Calculated properties

W(110)/amorphous Al2O3/W(110) MIM structure, at interface 2 by HSE (remark: one small model of the interface; this method failed its lab check on electron barriers) => Φ_B,p at the metal/oxide interface 3.98 eV